First-principles data

Al₇BN₈ (space group Cm, No. 8), substitutional rhenium on the boron site, ordered phase of the alloy by r2SCAN with HSE06 band edges (remark: spin-orbit coupling matters here, and is left out; less sure for a partly filled d or f shell; a charge may not be stable; an unsure finite-size correction; the host's gap may be too narrow) => charge-state transition level (+3/+4) referenced to the VBM 0.17 eV, charge-state transition level (+3/+4) under the CBM 4.91 eV
hafnium(IV) silicate (HfSiO₄) (space group I4₁/amd, No. 141), vacancy–titanium defect pair (Va_Si–Ti_Hf), lowest-energy structure taken separately for each charge by r2SCAN (remark: not checked against measurements) => charge-state transition level (-3/-1) referenced to the VBM 1.93 eV, pressure coefficient of ε(-1/-3) − EV 14 meV/GPa, pressure derivative of the (-1/-3) level depth below the conduction-band minimum 11 meV/GPa
4H-carborundum, magnesium–magnesium defect pair (Mg_Si–Mg_Si), one Si(h) and one Si(k) site, total magnetic moment 2 μB in charge state 0 and 3 μB in charge state -1, metastable configuration for charge -1 by HISS (remark: the spin is unsure; may be a broken-symmetry spin state; this method missed its lab check) => charge-state transition level (-1/0) referenced to the VBM 1.01 eV, charge-state transition level (-1/0) under the CBM 2.67 eV
CuAu-ordered GaAlAs₂ (space group P-4m2, No. 115), substitutional potassium on the aluminum site, ordered phase of the alloy by HSE06 (remark: a charge may not be stable) => charge-state transition level (-1/0) referenced to the VBM 0.64 eV, charge-state transition level (-1/0) under the CBM 1.21 eV
zincblende gallium monophosphide (space group F-43m, No. 216), gallium-on-phosphorus antisite, total magnetic moment 3 μB for q = +1 and 2 μB for q = 0 by DD-r2SCAN (remark: the spin is unsure) => charge-state transition level (0/+1) referenced to the VBM 0.44 eV, charge-state transition level (0/+1) under the CBM 1.91 eV
α-gallium mononitride, vacancy–germanium defect pair (Va_Ga–Ge_Ga), total magnetic moment 3 μB for q = +1 and 2 μB for q = 0 by HISS (remark: the spin is unsure; this method missed its lab check) => charge-state transition level (0/+1) referenced to the VBM 1.43 eV, charge-state transition level (0/+1) under the CBM 2.63 eV
BiSbTe₃ (space group P2/m, No. 10), substitutional niobium on the antimony site, ordered phase of the alloy by HSE06 (remark: an unsure finite-size correction; spin-orbit coupling matters here, and is left out; less sure for a partly filled d or f shell; a charge may not be stable; this method missed its lab check) => charge-state transition level (+1/+2) referenced to the VBM 0.11 eV, charge-state transition level (+1/+2) under the CBM 0.53 eV, charge-state transition level (0/+1) referenced to the VBM 0.26 eV, charge-state transition level (0/+1) under the CBM 0.37 eV, charge-state transition level (-1/0) referenced to the VBM 0.55 eV, charge-state transition level (-1/0) under the CBM 0.09 eV
Si adatom on free-standing monolayer InSe by r2SCAN+rVV10 (remark: such values missed their lab check) => charge-state transition level (+1/+2) referenced to the VBM 0.23 eV, charge-state transition level (+1/+2) under the CBM 1.84 eV, (+2/+1) charge transition level relative to the vacuum level -6.04 eV
α-quartz silicon(IV) oxide (space group P3₂21, No. 154), magnesium–fluorine defect pair (Mg_Si–F_O), total magnetic moment 0 μB for q = +1 and 1 μB for q = 0 by HISS (remark: it has rearranged away from the named sites; this method missed its lab check) => charge-state transition level (0/+1) referenced to the VBM 1.82 eV, charge-state transition level (0/+1) under the CBM 7.16 eV
periclase (magnesium monoxide), substitutional nickel on the magnesium site, lowest-energy structure taken separately for each charge by r2SCAN (remark: not checked against measurements) => charge-state transition level (0/+1) referenced to the VBM 0.72 eV, pressure coefficient of ε(+1/0) − EV 6 meV/GPa, pressure derivative of the (+1/0) level depth below the conduction-band minimum 55 meV/GPa
Au adatom on free-standing monolayer MoSi₂N₄ by HSE06 (remark: a charge is only barely stable; such values missed their lab check) => charge-state transition level (0/+1) referenced to the VBM 0.11 eV, charge-state transition level (0/+1) under the CBM 2.17 eV, (+1/0) charge transition level relative to the vacuum level -5.68 eV
wurtzite aluminium nitride, substitutional hafnium on the aluminum site, total magnetic moment 1 μB for q = 0 and 2 μB for q = -1 by HSE06 (remark: the spin is unsure) => charge-state transition level (-1/0) referenced to the VBM 5.44 eV, charge-state transition level (-1/0) under the CBM 0.15 eV
HfO2 (space group Pca21), C on O's site, on the O site with 4 Hf neighbours at a mean 2.18 Å, net spin 0 μB at charge +6 and 1 μB at charge +5, in a metastable form at charge +5 by DD-r2SCAN (remark: it has rearranged away from the named sites; one charge is never the lowest (negative U); an unsure charge correction; a lower structure may be missing) => charge-state transition level (+5/+6) referenced to the VBM 4.63 eV, charge-state transition level (+5/+6) under the CBM 2.24 eV
magnesium cadmium telluride Mg₃CdTe₄ (space group P-43m, No. 215), interstitial boron atom, ordered phase of the alloy by DD-RSH-CAM (remark: a lower state may be missing; spin-orbit coupling matters here, and is left out; a charge may not be stable; this method missed its lab check) => charge-state transition level (-2/-1) referenced to the VBM 3.23 eV, charge-state transition level (-2/-1) under the CBM 0.12 eV
orthorhombic lead(II) zirconate, interstitial nitrogen atom by HSE06 (remark: a lower state may be missing; the host's gap is unsure; this method missed its lab check) => charge-state transition level (0/+3) referenced to the VBM 1.40 eV, charge-state transition level (0/+3) under the CBM 2.52 eV, charge-state transition level (-1/0) referenced to the VBM 1.72 eV, charge-state transition level (-1/0) under the CBM 2.20 eV
zincblende gallium monoarsenide (space group F-43m, No. 216), hydrogen–vacancy defect pair (Hᵢ–Va_Ga), total magnetic moment 1 μB for q = -1 and 0 μB for q = -2 by HISS (remark: this method missed its lab check) => charge-state transition level (-2/-1) referenced to the VBM 0.66 eV, charge-state transition level (-2/-1) under the CBM 1.06 eV